{"formula": "In2GaF5", "sg": "I4mm", "xc": "r2SCAN+rVV10", "ab-plane effective electron mass [m0]": 0.46, "m_e*[001] [m0]": 1.6}
{"formula": "CrNi3Pt12", "sg": "P4/mmm", "xc": "r2SCAN", "per-atom electron population of the occupied Cr(3d) states": 4.9, "barycentre of the filled part of the Cr 3d band referenced to the Fermi energy [eV]": -2.24, "per-atom electron population of the occupied Ni(3d) states": 8.7, "barycentre of the filled part of the Ni 3d band referenced to the Fermi energy [eV]": -1.99, "per-atom electron population of the occupied Pt(5d) states": 8.9, "barycentre of the filled part of the Pt 5d band referenced to the Fermi energy [eV]": -3.66}
{"formula": "C10H18N4O4S3", "sg": "No. 2", "xc": "r2SCAN+rVV10 shifted to the HSE06 gap", "n_∞": 1.71, "optical permittivity ε_opt": 2.91, "refractive index at 589 nm": 1.73, "long-wavelength birefringence": 0.125, "optical birefringence at 589 nm": 0.135, "Abbe coefficient": 36}
{"formula": "BaMnF5", "sg": "No. 19", "xc": "r2SCAN+U", "hole effective mass along b [m0]": 4.7, "a-axis hole mass m_h,a [m0]": 4.9, "hole effective mass along the c axis [m0]": 5.6}
{"formula": "LaMg3P3", "sg": "No. 148", "xc": "r2SCAN", "elastic shear modulus [GPa]": 40.4, "Young's modulus (Y) [GPa]": 99.8, "Poisson coefficient": 0.23, "theoretical density [g/cc]": 3.02, "bulk modulus under hydrostatic loading [GPa]": 62.3, "universal anisotropy index (5G_V/G_R + K_V/K_R − 6)": 0.18}
{"formula": "Ni3RhGa4", "sg": "No. 146", "xc": "r2SCAN", "mean imaginary part of the interband dielectric function from 800 to 2500 nm": 28}
{"formula": "FeSn3(PO4)6", "sg": "No. 146", "xc": "r2SCAN+U", "bulk elastic modulus [GPa]": 52}
{"formula": "Zr2CuB2", "sg": "No. 65", "xc": "r2SCAN", "mean imaginary part of the interband dielectric function from 800 to 2500 nm": 22}
{"formula": "Ca3MgRh", "sg": "No. 12", "xc": "r2SCAN", "C46 [GPa]": -1.1}
{"formula": "Nb5Ru6Sb", "sg": "No. 71", "xc": "r2SCAN", "g(E_F) [per eV per atom]": 0.68}
{"formula": "K4Mg3VF12", "sg": "No. 229", "xc": "r2SCAN+U", "total magnetic moment per atom [μB per atom]": 0.15}
{"formula": "ZrAuZn", "sg": "No. 187", "xc": "r2SCAN", "volume-normalized absorption cross section of a small nanosphere in water (400–700 nm) [μm²/μm³]": 15, "volume-normalized absorption cross section of a small nanosphere in water (700–1350 nm) [μm²/μm³]": 4.8}
{"formula": "Pd2Ga", "sg": "Pnma", "xc": "r2SCAN", "mean Bader effective charge Q_B of Pd [e]": -0.33, "mean Bader effective charge Q_B of Ga [e]": 0.66}
{"formula": "KSrCuH4", "sg": "P21/m", "xc": "r2SCAN", "atomic volume [Å³ per atom]": 16.2}
{"formula": "CaNiGa", "sg": "No. 129", "xc": "r2SCAN", "volume-normalized absorption cross section of a small nanosphere in water (400–700 nm) [μm²/μm³]": 26, "volume-normalized absorption cross section of a small nanosphere in water (700–1350 nm) [μm²/μm³]": 7.2}
{"formula": "Ba2InOsO6", "sg": "No. 225", "xc": "r2SCAN shifted to the HSE06 gap", "n_∞": 2.19, "optical permittivity ε_opt": 4.82, "refractive index at 589 nm": 2.30, "energy at which direct absorption first reaches 1 per micrometre [eV]": 2.89, "computed absorption threshold measured from the band-gap energy [eV]": 0.48, "energy at which direct absorption first reaches 10 per micrometre [eV]": 3.00}
{"formula": "KBeAs", "sg": "P-6m2", "xc": "r2SCAN+SOC", "r2SCAN gap with SOC [eV]": 1.22}
{"formula": "PrCuSb2", "sg": "No. 129", "xc": "r2SCAN", "DOS at E_F with SOC [per eV per atom]": 0.32}
{"formula": "MgZr2TiN", "sg": "No. 123", "xc": "r2SCAN", "average atomic basin volume of magnesium from Bader analysis [Å³]": 6.5, "average atomic basin volume of zirconium from Bader analysis [Å³]": 23.5, "average atomic basin volume of titanium from Bader analysis [Å³]": 18.6, "average atomic basin volume of nitrogen from Bader analysis [Å³]": 13.9}
{"formula": "Mg3Ga2Se6", "sg": "No. 146", "xc": "r2SCAN+rVV10", "energy above the convex hull [meV atom⁻¹]": 55, "cohesion energy [eV/atom]": 3.59, "theoretical density [g/cc]": 3.98}
{"formula": "(NH4)2ReF6", "sg": "No. 164", "xc": "r2SCAN+rVV10", "average atomic basin volume of nitrogen from Bader analysis [Å³]": 13.8, "average atomic basin volume of hydrogen from Bader analysis [Å³]": 2.3, "average atomic basin volume of rhenium from Bader analysis [Å³]": 11.4, "average atomic basin volume of fluorine from Bader analysis [Å³]": 14.0}
{"formula": "Ca6MgNi2", "sg": "No. 71", "xc": "r2SCAN", "ΔH_f [eV/atom]": -0.03}
{"formula": "LiBi(BO3)2", "sg": "No. 148", "xc": "r2SCAN", "per-atom electron population of the occupied O(2p) states": 4.9, "band center ε_2p − E_VBM of occupied O states [eV]": -2.57}
{"formula": "BaSrSi", "sg": "P4/nmm", "xc": "r2SCAN", "atomic volume [Å³ per atom]": 37.3}
{"formula": "8H-zinc sulphide", "xc": "GW (G0W0@r2SCAN)", "computed E_g^dir [eV]": 3.70, "spectral weight of the quasiparticle peak at the VBM": 0.78, "Z(CBM)": 0.81, "computed E_g^SOC [eV]": 3.68, "computed lowest direct bandgap including spin-orbit interaction [eV]": 3.68, "experiment": "band gap = 3.83 eV (8H)"}
{"formula": "La5Ni2Ag", "sg": "No. 140", "xc": "r2SCAN", "theoretical density [g/cc]": 6.94}
{"formula": "C21H21ClO3Sn", "sg": "No. 146", "xc": "r2SCAN+rVV10", "energy separation ΔE to the next valence band [eV]": 0.00}
{"formula": "RaTc2O8", "sg": "No. 12", "xc": "r2SCAN shifted to the HSE06 gap", "energy at which direct absorption first reaches 1 per micrometre [eV]": 4.79, "computed absorption threshold measured from the band-gap energy [eV]": 0.14, "energy at which direct absorption first reaches 10 per micrometre [eV]": 4.85, "direct absorption coefficient at 589 nm [per μm]": 0.00, "limiting efficiency of a 0.5-micrometre-thick solar cell based on the direct absorption spectrum [%]": 0.0}
{"formula": "BiGaHfO5", "sg": "No. 15", "xc": "r2SCAN", "per-atom electron population of the occupied Ga(4p) states": 0.8, "band center ε_4p − E_VBM of occupied Ga states [eV]": -3.57, "per-atom electron population of the occupied Hf(5d) states": 1.7, "band center ε_5d − E_VBM of occupied Hf states [eV]": -3.37, "per-atom electron population of the occupied O(2p) states": 5.0, "band center ε_2p − E_VBM of occupied O states [eV]": -2.39}
{"formula": "V(CO3)2", "sg": "C2/c", "xc": "r2SCAN+U", "per-atom electron population of the occupied V(3d) states": 2.9, "band center ε_3d − E_VBM of occupied V states [eV]": -3.76, "per-atom electron population of the occupied C(2p) states": 1.4, "band center ε_2p − E_VBM of occupied C states [eV]": -6.92, "per-atom electron population of the occupied O(2p) states": 4.7, "band center ε_2p − E_VBM of occupied O states [eV]": -4.20}
{"formula": "Sc5In2", "sg": "R-3m", "xc": "r2SCAN", "L* value": 77, "CIE 1976 a* coordinate": 1, "yellowness (b*)": 5, "C* value in CIELAB color space": 6}
{"formula": "In3SbSe2", "sg": "No. 139", "xc": "r2SCAN+rVV10", "barycentre of the filled part of the Sb 5p band referenced to the Fermi energy [eV]": -3.10, "per-atom electron population of the occupied Se(4p) states": 4.5, "barycentre of the filled part of the Se 4p band referenced to the Fermi energy [eV]": -3.64}